First-principles data

## tetragonal Ba4AuGa in P4/mmm
r²SCAN+rVV10 results
calculated bandgap: 0.00 eV

## orthorhombic Na2Ga3Sb3 in Pnma
r²SCAN+rVV10 results
calculated bandgap: 0.61 eV

## tetragonal K2MnCl5 in I4mm
r²SCAN+U+rVV10 results
calculated bandgap: 0.84 eV

## orthorhombic Ca3MnO4 in Pmmm
HSE06 results
calculated bandgap: 4.37 eV